DFT results

Within r2SCAN+rVV10, the reaction P-O + CH3OH → P-OCH3 + H-O of one molecule with one P-O bond in phosphosilicate glass (P/Si molar ratio 0.125, simulated as Si32P4O74) (activated complex at one representative 1.56 Å bond, target P linked to 4 O, leaving-group O linked to 1 P and 1 Si at 144° to that bond) (remark: the glass is a bond-switching model; the highest of 2 saddles; the H passes by way of another atom; a higher saddle may lie on the way) is found to have a Bader charge on the attacked P atom of 3.74 e, a Bader charge on the leaving O atom of -1.59 e, a Bader charge on the O atom of the molecule of -1.27 e and a q_Bader(transferred H) of 0.65 e.

Within r2SCAN+rVV10, the reaction P-O + HBr → P-Br + H-O of one molecule with one P-O bond in BPSG (Si28B6P4O75 model, Si:B:P = 14:3:2) (at one 1.56 Å bond picked for a low transition state, with the attacked P bonded to 4 O, and the leaving O to 1 B and 1 P at an angle of 110° to the bond, with the molecule beside it, before it reacts) (remark: the glass is a bond-switching model; other bonds change too; the molecule is no longer intact at the start) is found to have a Bader charge on the attacked P atom of 3.81 e, a Bader charge on the leaving O atom of -1.45 e, a Bader charge on the Br atom of the molecule of -0.61 e and a q_Bader(transferred H) of 0.57 e.